Relaxed structures from a DFT study of interstitial Zn at the perfect screw dislocation in Si (Fd-3m)

They can include metastable forms and reference structures, such as a clean host or a free molecule. Learned potentials proposed many of the starting structures, and made any amorphous part.

The defect in the dipole's cell (Si576Zn, charge +2), relaxed in r2SCAN:
577
Lattice="20.3435 -18.8596 1.9249 19.8426 18.8596 -1.9245 0 0 15.3992" pbc="T T T"
Si 28.894 9.822 -0.961
Si 13.287 8.965 -0.689
Si 26.66 9.083 -0.739
Si 13.281 6.61 -0.624
Si 15.506 9.772 -0.551
Si 24.413 13.013 -0.576
Si 17.764 5.879 -0.459
Si 24.437 5.935 -0.534
Si 19.974 9.044 -0.492
Si 22.194 9.85 -0.536
Si 15.507 12.13 -0.519
Si 22.19 12.208 -0.484
Si 19.981 6.688 -0.449
Si 17.724 12.934 -0.444
Si 17.792 3.526 -0.318
Si 17.704 15.289 -0.313
Si 19.914 16.107 -0.292
Si 15.738 0.367 -0.025
Si 39.068 0.389 0.009
Si 19.855 18.458 -0.044
Si 13.573 -0.449 0.05
Si 26.667 -0.383 0.051
Si 5.599 0.442 0.081
Si 24.642 -3.512 0.409
Si 13.507 -2.808 0.361
Si 28.806 0.503 0.394
Si 5.488 2.787 0.359
Si 34.534 3.483 0.382
Si 32.308 2.67 0.507
Si 11.321 -3.697 0.643
Si 26.867 -2.712 0.56
Si 7.72 3.508 0.609
Si 11.31 -6.016 0.717
Si 7.712 5.883 0.706
Si 29.147 -6.676 0.847
Si 30.019 6.671 0.837
Si 29.146 -9.041 0.922
Si 30.024 9.033 0.914
Si 9.058 -6.678 1.042
Si 9.928 9.014 0.974
Si 9.927 6.65 1.052
Si 31.362 -5.907 1.182
Si 27.719 3.665 1.235
Si 27.769 5.992 1.15
Si 12.163 9.759 1.191
Si 25.547 9.855 1.234
Si 31.36 -3.528 1.283
Si 14.411 5.847 1.347
Si 25.547 12.219 1.298
Si 6.765 -2.661 1.378
Si 12.207 2.68 1.351
Si 16.633 6.647 1.441
Si 23.322 6.714 1.404
Si 16.628 9.003 1.391
Si 23.319 9.071 1.371
Si 18.847 9.809 1.433
Si 14.382 12.913 1.393
Si 4.546 -3.484 1.5
Si 33.589 -2.801 1.527
Si 25.541 2.789 1.536
Si 14.427 3.489 1.495
Si 21.104 5.908 1.482
Si 18.84 12.164 1.476
Si 21.057 12.971 1.465
Si 10.289 -0.546 1.604
Si 18.914 2.738 1.64
Si 21.123 3.552 1.619
Si 21.029 15.324 1.605
Si 33.488 -0.457 1.821
Si 23.331 -0.389 1.933
Si 2.201 0.418 1.907
Si 12.409 0.357 1.885
Si 18.992 0.389 1.909
Si 25.49 0.44 1.873
Si 35.711 0.366 1.909
Si 16.786 -0.43 1.956
Si 6.678 -0.337 2.028
Si 19.161 -16.119 2.178
Si 21.372 -15.304 2.201
Si 21.276 -3.543 2.215
Si 16.833 -2.782 2.189
Si 21.349 -12.95 2.333
Si 19.088 -6.7 2.34
Si 14.62 -3.586 2.291
Si 23.487 -2.73 2.267
Si 35.659 2.708 2.26
Si 4.363 3.575 2.286
Si 16.887 -12.214 2.37
Si 23.568 -12.149 2.41
Si 16.877 -9.857 2.422
Si 23.566 -9.792 2.443
Si 19.099 -9.056 2.382
Si 14.634 -5.941 2.42
Si 21.306 -5.897 2.353
Si 14.663 -13.016 2.46
Si 25.79 -6.633 2.52
Si 10.157 -2.77 2.511
Si 12.416 -9.087 2.619
Si 25.786 -8.988 2.582
Si 12.418 -6.738 2.628
Si 28.043 -3.505 2.599
Si 31.158 3.493 2.552
Si 28.028 -5.873 2.71
Si 8.816 2.869 2.656
Si 31.157 5.858 2.69
Si 8.713 0.563 2.933
Si 28.792 0.567 2.918
Si 28.896 9.833 2.894
Si 7.936 -5.862 3.033
Si 11.061 5.85 3.046
Si 32.512 -6.749 3.108
Si 28.911 2.878 3.073
Si 26.662 6.713 3.14
Si 26.668 9.074 3.132
Si 7.949 -3.493 3.154
Si 30.25 -2.779 3.226
Si 11.063 3.484 3.185
Si 13.285 6.635 3.232
Si 13.28 8.998 3.167
Si 24.437 5.94 3.325
Si 15.505 9.782 3.3
Si 22.192 9.843 3.31
Si 15.5 12.138 3.33
Si 24.41 13.002 3.262
Si 34.716 -3.59 3.448
Si 17.758 5.871 3.388
Si 19.977 6.68 3.397
Si 19.972 9.036 3.354
Si 22.189 12.2 3.362
Si 17.718 12.942 3.408
Si 3.396 -2.716 3.482
Si 15.566 2.7 3.476
Si 17.781 3.515 3.528
Si 24.442 3.588 3.46
Si 17.695 15.298 3.541
Si 36.928 -2.783 3.551
Si 22.238 2.769 3.566
Si 19.906 16.11 3.564
Si 26.754 -0.35 3.749
Si 3.243 -0.377 3.822
Si 36.881 -0.431 3.785
Si 15.614 0.359 3.833
Si 22.285 0.42 3.84
Si 39.086 0.388 3.834
Si 19.833 18.46 3.83
Si 13.387 -0.456 3.932
Si 20.099 -0.403 3.864
Si 5.408 0.437 3.9
Si 32.51 0.363 3.858
Si 22.497 -16.092 4.101
Si 18.034 -15.34 4.135
Si 17.952 -3.568 4.129
Si 20.163 -2.754 4.11
Si 30.408 -0.568 4.149
Si 13.493 -2.8 4.21
Si 5.474 2.795 4.211
Si 34.526 3.494 4.246
Si 18.009 -12.984 4.275
Si 24.689 -12.932 4.337
Si 20.23 -12.179 4.267
Si 20.221 -9.822 4.309
Si 15.756 -6.723 4.332
Si 22.437 -6.661 4.303
Si 17.974 -5.922 4.259
Si 24.634 -3.495 4.252
Si 13.544 -12.235 4.431
Si 15.76 -9.079 4.363
Si 22.444 -9.02 4.353
Si 24.659 -5.856 4.4
Si 26.853 -2.677 4.375
Si 32.305 2.686 4.383
Si 26.912 -12.153 4.509
Si 13.542 -9.882 4.498
Si 26.912 -9.798 4.523
Si 11.261 -3.522 4.458
Si 7.66 3.684 4.496
Si 11.269 -5.897 4.553
Si 7.671 6.003 4.571
Si 29.149 -6.691 4.699
Si 30.023 6.664 4.68
Si 29.141 -9.049 4.77
Si 9.931 9.024 4.825
Si 30.024 9.026 4.759
Si 9.053 -6.663 4.898
Si 9.923 6.665 4.899
Si 31.401 -6.029 5.019
Si 27.805 5.907 5.023
Si 31.419 -3.711 5.091
Si 27.796 3.538 5.111
Si 12.16 9.772 5.07
Si 25.534 9.872 5.078
Si 25.535 12.227 5.149
Si 6.775 -2.694 5.198
Si 12.216 2.65 5.229
Si 14.412 5.833 5.194
Si 16.629 9.002 5.238
Si 23.314 9.074 5.221
Si 4.553 -3.501 5.337
Si 14.435 3.47 5.348
Si 21.097 5.912 5.331
Si 16.633 6.642 5.29
Si 23.312 6.718 5.253
Si 18.851 9.807 5.28
Si 18.845 12.165 5.321
Si 14.384 12.912 5.254
Si 21.065 12.974 5.311
Si 33.599 -2.812 5.378
Si 25.575 2.794 5.38
Si 21.041 15.33 5.449
Si 8.693 0.533 5.453
Si 18.906 2.739 5.487
Si 21.114 3.557 5.466
Si 33.675 -0.454 5.691
Si 6.574 -0.37 5.733
Si 18.976 0.388 5.74
Si 25.661 0.452 5.679
Si 16.785 -0.432 5.764
Si 23.448 -0.377 5.771
Si 2.198 0.415 5.807
Si 35.837 0.365 5.767
Si 12.306 0.326 5.878
Si 19.167 -16.122 6.022
Si 21.379 -15.313 6.047
Si 16.829 -2.782 6.03
Si 14.618 -3.59 6.136
Si 21.287 -3.532 6.068
Si 23.502 -2.719 6.12
Si 35.681 2.705 6.1
Si 4.359 3.573 6.141
Si 21.355 -12.957 6.181
Si 16.888 -12.207 6.223
Si 19.102 -9.049 6.234
Si 19.093 -6.693 6.193
Si 21.313 -5.888 6.204
Si 14.666 -13.008 6.32
Si 23.574 -12.156 6.259
Si 16.88 -9.85 6.274
Si 23.566 -9.8 6.291
Si 14.634 -5.944 6.261
Si 12.412 -9.082 6.441
Si 25.792 -9.02 6.425
Si 12.411 -6.725 6.43
Si 25.785 -6.658 6.362
Si 28.009 -3.508 6.413
Si 8.824 2.755 6.363
Si 31.134 3.495 6.421
Si 10.166 -2.88 6.503
Si 31.143 5.863 6.544
Si 28.009 -5.875 6.55
Si 30.391 -0.597 6.647
Si 28.894 9.823 6.738
Si 10.271 -0.575 6.781
Si 7.921 -5.859 6.89
Si 30.257 -2.897 6.931
Si 11.045 5.845 6.888
Si 26.651 6.739 6.949
Si 32.507 -6.733 7.004
Si 7.919 -3.494 7.032
Si 28.922 2.779 7.042
Si 11.032 3.477 7.007
Si 13.288 8.963 7.01
Si 26.659 9.086 6.961
Si 13.282 6.608 7.075
Si 15.506 9.772 7.148
Si 24.415 13.008 7.122
Si 17.765 5.879 7.24
Si 24.438 5.941 7.165
Si 19.975 9.043 7.207
Si 22.196 9.85 7.163
Si 15.508 12.13 7.18
Si 22.19 12.208 7.215
Si 34.711 -3.595 7.303
Si 3.416 -2.72 7.324
Si 15.583 2.708 7.335
Si 24.441 3.588 7.292
Si 19.982 6.687 7.25
Si 17.725 12.934 7.255
Si 36.92 -2.783 7.414
Si 22.235 2.772 7.405
Si 17.792 3.525 7.382
Si 17.704 15.289 7.386
Si 19.915 16.106 7.408
Si 32.405 0.327 7.561
Si 3.374 -0.376 7.68
Si 20.089 -0.402 7.697
Si 26.659 -0.377 7.718
Si 36.876 -0.434 7.682
Si 15.738 0.367 7.675
Si 22.297 0.421 7.651
Si 39.064 0.389 7.71
Si 19.853 18.457 7.655
Si 13.574 -0.449 7.75
Si 5.598 0.442 7.78
Si 28.777 0.544 7.877
Si 22.49 -16.091 7.961
Si 18.047 -15.334 7.98
Si 17.945 -3.562 7.977
Si 20.158 -2.752 7.956
Si 18.017 -12.981 8.121
Si 20.235 -12.177 8.112
Si 17.969 -5.918 8.108
Si 24.64 -3.51 8.1
Si 13.507 -2.807 8.06
Si 5.487 2.786 8.059
Si 34.534 3.478 8.081
Si 24.69 -12.931 8.196
Si 20.224 -9.822 8.156
Si 15.756 -9.076 8.214
Si 22.445 -9.021 8.2
Si 15.749 -6.719 8.183
Si 22.437 -6.665 8.152
Si 24.659 -5.868 8.245
Si 26.86 -2.701 8.242
Si 32.317 2.653 8.194
Si 13.532 -12.221 8.282
Si 13.528 -9.857 8.345
Si 11.322 -3.696 8.343
Si 7.719 3.508 8.309
Si 26.906 -12.132 8.407
Si 26.908 -9.782 8.399
Si 11.31 -6.015 8.416
Si 7.712 5.882 8.405
Si 29.144 -6.674 8.542
Si 30.022 6.682 8.534
Si 29.143 -9.039 8.622
Si 30.027 9.04 8.614
Si 9.058 -6.678 8.74
Si 9.928 9.014 8.672
Si 9.927 6.649 8.752
Si 31.361 -5.916 8.885
Si 27.748 3.7 8.914
Si 27.771 6.019 8.855
Si 12.164 9.754 8.892
Si 25.547 9.853 8.935
Si 31.36 -3.542 8.966
Si 14.412 5.846 9.047
Si 25.548 12.219 9.001
Si 6.765 -2.662 9.076
Si 12.206 2.68 9.051
Si 16.633 6.647 9.14
Si 23.321 6.717 9.102
Si 16.629 9.003 9.09
Si 23.319 9.074 9.071
Si 18.848 9.809 9.132
Si 14.384 12.909 9.094
Si 4.548 -3.487 9.199
Si 33.586 -2.807 9.232
Si 25.567 2.827 9.222
Si 14.427 3.488 9.194
Si 21.104 5.909 9.183
Si 18.841 12.164 9.175
Si 21.058 12.97 9.164
Si 10.289 -0.546 9.302
Si 18.915 2.738 9.341
Si 21.125 3.553 9.318
Si 21.031 15.324 9.304
Si 33.481 -0.464 9.504
Si 23.355 -0.378 9.638
Si 2.2 0.417 9.607
Si 12.408 0.356 9.585
Si 18.99 0.389 9.611
Si 35.706 0.363 9.612
Si 25.512 0.478 9.551
Si 16.784 -0.429 9.659
Si 6.678 -0.337 9.727
Si 19.16 -16.12 9.877
Si 21.372 -15.305 9.901
Si 21.282 -3.538 9.914
Si 16.834 -2.781 9.889
Si 21.349 -12.95 10.032
Si 19.09 -6.697 10.04
Si 14.622 -3.584 9.991
Si 23.495 -2.723 9.963
Si 35.662 2.707 9.956
Si 4.363 3.574 9.985
Si 16.887 -12.214 10.069
Si 23.568 -12.15 10.109
Si 16.878 -9.857 10.121
Si 23.565 -9.792 10.142
Si 19.101 -9.054 10.081
Si 14.635 -5.939 10.119
Si 21.31 -5.893 10.052
Si 14.664 -13.019 10.157
Si 25.787 -6.634 10.216
Si 10.157 -2.77 10.211
Si 31.17 3.492 10.235
Si 12.419 -9.082 10.318
Si 25.785 -8.99 10.281
Si 12.42 -6.734 10.328
Si 28.024 -3.502 10.285
Si 28.022 -5.874 10.409
Si 28.841 0.558 10.404
Si 8.815 2.869 10.356
Si 31.159 5.858 10.382
Si 8.713 0.563 10.631
Si 28.897 9.837 10.593
Si 7.937 -5.861 10.732
Si 28.92 2.876 10.743
Si 11.061 5.849 10.745
Si 32.515 -6.756 10.806
Si 26.66 6.72 10.839
Si 26.669 9.082 10.841
Si 7.949 -3.492 10.853
Si 30.237 -2.815 10.916
Si 11.063 3.482 10.885
Si 13.285 6.634 10.932
Si 13.281 8.996 10.867
Si 24.436 5.946 11.026
Si 15.507 9.78 10.999
Si 22.192 9.843 11.012
Si 15.502 12.136 11.03
Si 24.41 13.002 10.963
Si 34.719 -3.594 11.147
Si 24.448 3.594 11.149
Si 17.758 5.872 11.088
Si 19.976 6.682 11.096
Si 19.972 9.038 11.054
Si 22.189 12.2 11.062
Si 17.72 12.941 11.107
Si 3.397 -2.718 11.181
Si 15.565 2.7 11.176
Si 17.78 3.516 11.227
Si 17.697 15.297 11.24
Si 36.93 -2.785 11.251
Si 22.243 2.772 11.265
Si 19.908 16.11 11.263
Si 26.806 -0.35 11.424
Si 3.244 -0.377 11.521
Si 36.88 -0.432 11.483
Si 15.609 0.359 11.533
Si 22.291 0.423 11.539
Si 39.086 0.387 11.534
Si 19.835 18.46 11.529
Si 13.383 -0.456 11.632
Si 20.102 -0.403 11.565
Si 5.409 0.437 11.599
Si 32.533 0.374 11.566
Si 30.425 -0.575 11.742
Si 22.496 -16.093 11.8
Si 18.037 -15.341 11.835
Si 17.952 -3.568 11.828
Si 20.164 -2.754 11.809
Si 13.493 -2.8 11.909
Si 5.474 2.795 11.911
Si 34.534 3.497 11.943
Si 18.01 -12.985 11.973
Si 24.689 -12.932 12.036
Si 20.231 -12.178 11.966
Si 20.222 -9.821 12.008
Si 15.757 -6.722 12.031
Si 22.438 -6.658 12.002
Si 17.976 -5.922 11.958
Si 24.634 -3.491 11.951
Si 13.547 -12.234 12.127
Si 15.762 -9.079 12.062
Si 22.446 -9.018 12.052
Si 24.663 -5.856 12.1
Si 26.859 -2.681 12.089
Si 32.311 2.694 12.071
Si 26.912 -12.153 12.208
Si 13.542 -9.881 12.196
Si 26.912 -9.798 12.222
Si 11.261 -3.521 12.158
Si 7.66 3.684 12.196
Si 11.269 -5.895 12.252
Si 7.672 6.003 12.271
Si 29.149 -6.69 12.396
Si 30.031 6.668 12.373
Si 29.141 -9.05 12.468
Si 9.932 9.023 12.524
Si 30.025 9.031 12.459
Si 9.053 -6.659 12.599
Si 9.924 6.664 12.597
Si 31.403 -6.034 12.716
Si 27.816 5.92 12.724
Si 31.424 -3.714 12.786
Si 27.801 3.534 12.791
Si 12.161 9.773 12.769
Si 25.532 9.876 12.783
Si 6.775 -2.694 12.897
Si 12.216 2.65 12.929
Si 14.411 5.833 12.894
Si 16.629 9.001 12.938
Si 23.313 9.074 12.923
Si 25.534 12.231 12.852
Si 4.553 -3.5 13.037
Si 14.435 3.471 13.048
Si 21.095 5.913 13.031
Si 16.633 6.643 12.99
Si 23.311 6.718 12.955
Si 18.85 9.808 12.98
Si 18.845 12.165 13.021
Si 14.386 12.911 12.953
Si 21.064 12.975 13.011
Si 33.604 -2.816 13.078
Zn 28.536 0.735 13.097
Si 25.569 2.801 13.079
Si 21.041 15.331 13.149
Si 8.693 0.533 13.152
Si 18.906 2.739 13.185
Si 21.115 3.559 13.164
Si 33.678 -0.459 13.394
Si 6.574 -0.37 13.433
Si 18.971 0.388 13.436
Si 25.673 0.454 13.4
Si 16.781 -0.432 13.461
Si 23.446 -0.391 13.469
Si 2.199 0.416 13.505
Si 35.84 0.365 13.47
Si 12.304 0.326 13.578
Si 19.168 -16.123 13.722
Si 21.38 -15.313 13.747
Si 16.827 -2.782 13.729
Si 14.617 -3.59 13.835
Si 21.283 -3.535 13.768
Si 23.502 -2.728 13.827
Si 35.68 2.706 13.802
Si 4.36 3.574 13.841
Si 21.355 -12.957 13.88
Si 16.889 -12.207 13.922
Si 19.102 -9.049 13.934
Si 19.093 -6.694 13.893
Si 21.313 -5.89 13.905
Si 14.667 -13.007 14.018
Si 23.575 -12.156 13.959
Si 16.88 -9.85 13.974
Si 23.566 -9.8 13.991
Si 14.635 -5.944 13.96
Si 12.413 -9.082 14.14
Si 25.793 -9.022 14.125
Si 12.411 -6.725 14.13
Si 25.785 -6.659 14.063
Si 28.005 -3.516 14.123
Si 8.824 2.755 14.063
Si 31.139 3.489 14.105
Si 10.166 -2.879 14.204
Si 31.139 5.861 14.243
Si 28.011 -5.884 14.252
Si 30.398 -0.608 14.445
Si 10.27 -0.574 14.482
Si 7.92 -5.857 14.591
Si 30.255 -2.921 14.621
Si 11.045 5.845 14.587
Si 32.508 -6.731 14.705
Si 7.918 -3.492 14.733
Si 11.032 3.478 14.707
Si 26.651 6.732 14.651
Si 28.941 2.73 14.765
Si 34.715 -3.595 15.004
Si 3.416 -2.717 15.023
Si 15.583 2.708 15.034
Si 24.438 3.58 15.002
Si 36.924 -2.782 15.112
Si 22.231 2.77 15.103
Si 32.429 0.352 15.266
Si 3.374 -0.374 15.379
Si 20.084 -0.405 15.387
Si 36.881 -0.433 15.383
Si 22.292 0.42 15.351
Si 22.491 -16.09 15.661
Si 18.047 -15.335 15.681
Si 17.942 -3.564 15.675
Si 20.154 -2.754 15.656
Si 18.016 -12.981 15.821
Si 20.235 -12.178 15.812
Si 17.967 -5.92 15.808
Si 24.691 -12.93 15.896
Si 20.224 -9.823 15.857
Si 15.755 -9.079 15.914
Si 22.446 -9.022 15.901
Si 15.747 -6.721 15.883
Si 22.437 -6.665 15.853
Si 24.661 -5.87 15.949
Si 13.532 -12.225 15.981
Si 13.525 -9.86 16.045
Si 26.907 -12.132 16.107
Si 26.91 -9.781 16.1
